Formula & Method & Result \\
\hline
P-3m1 PtSe2(0001) on P63/m Si3N4(0001) & r2SCAN+rVV10 & shortest interfacial contact distance 2.50 Å; interface dipole -1.09 eV \\
MnPt(101)/ZnSiN$_2$(010) interface & r2SCAN+rVV10 & shortest interfacial contact distance 1.96 Å; interface dipole 0.0943 eV \\
Pt(111)/MgBr$_2$(0001) interface & r2SCAN+rVV10 & shortest interfacial contact distance 3.16 Å; interface dipole 0.930 eV \\
Y$_4$C$_5$(010)/cubic C(111) interface & r2SCAN+rVV10 & shortest interfacial contact distance 1.52 Å \\
Sc$_5$Si$_3$(10-10)/HgCdO$_2$(11-1) interface & r2SCAN+rVV10 & shortest interfacial contact distance 1.81 Å; interface dipole -1.10 eV \\
PtGe$_2$(110)/TiPtGe(110) interface & r2SCAN+rVV10 & shortest interfacial contact distance 2.43 Å; interface dipole 0.268 eV \\
Pnma Co2Si(100) on Fm-3m CaS(100) & r2SCAN+rVV10 & shortest interfacial contact distance 2.19 Å; interface dipole 0.849 eV \\
Al(110)/ZnV$_2$O$_6$(001) interface & r2SCAN+rVV10 & shortest interfacial contact distance 1.78 Å; interface dipole -0.323 eV \\
Al(110)/YScO$_3$(001) interface & r2SCAN+rVV10 & shortest interfacial contact distance 1.78 Å; interface dipole 0.828 eV \\
P63/mcm Hf5Ge3(0001) on P-3m1 La2O3(0001) & r2SCAN+rVV10 & shortest interfacial contact distance 2.03 Å; interface dipole 1.69 eV \\
Ti(0001)/Ba$_2$Bi$_2$O$_5$(100) interface & r2SCAN+rVV10 & shortest interfacial contact distance 1.94 Å; interface dipole 1.18 eV \\
NdTe(100)/SiC(110) [F-43m] interface & r2SCAN+rVV10 & shortest interfacial contact distance 2.47 Å; interface dipole -2.24 eV \\